Calculated properties

## TiNaTeSe (space group R3m, No. 160), at 8 GPa
DFT-PBEsol results
density of states N(E) averaged over approximately EF ± 0.2 eV: 0.621 states/eV per atom
⟨vF⟩: 3.259 10⁵ m/s